NaCoGeO4 in P2/m
functional: r2SCAN
formation energy per atom: -1.72 eV/atom

Tl4Ge3Te8 in C2
functional: HSE06
calculated electronic band gap: 0.46 eV